Calculated properties

ScAl2InN4 (Pmmm, orthorhombic)
functional: DFT (PBE)
remark: doubtful: it includes the strain energy of another functional's geometry
enthalpy of mixing ΔH_mix from the Pmmm end members Sc3InN4 and Al3InN4: 116.6 meV atom⁻¹